{"compound": "Mg3Pd2Hg3", "space_group": "P-62m", "method": "r2SCAN", "heat of formation [eV atom⁻¹]": -0.4}
{"compound": "MnTeS", "space_group": "P2/m", "method": "r2SCAN+rVV10", "heat of formation [eV atom⁻¹]": -0.6}
{"compound": "Sc4AsP2S", "space_group": "P2/m", "method": "r2SCAN", "heat of formation [eV atom⁻¹]": -1.8}
{"compound": "Cu2InF6", "space_group": "Pnnm", "method": "r2SCAN+U", "heat of formation [eV atom⁻¹]": -2.1}